Simulation summary

## α-cristobalite SiO2(101) with 4.9 single silanols per nm², surface O atom (bonded to Si, and to Al of the adsorbate; 0.3 Å below the adsorbate-free surface's top heavy atom) beside the adsorbed product of the step O-AlMe(OiPr)* + H → O-AlMe(OCMe2)* + H2 (earlier: AlMe2(OiPr) monomer binds at O-H and loses Me as CH4), coverage 0.61 per nm²
r²SCAN ΔSCF on r²SCAN+rVV10 geometries results
remark: its lab check passed, but had no case like this; the product may have lower forms
O 1s BE (vs. E_vac of the adsorbate-free surface, one-point calibration to experiment): 536.75 eV
oxygen 1s core-electron binding energy shift (ΔCEBE) from the same level in the substrate: -1.22 eV
O 1s BE shift from the substrate line (initial-state part only): -1.13 eV
relaxation contribution to the O 1s chemical shift with respect to the substrate peak: -0.09 eV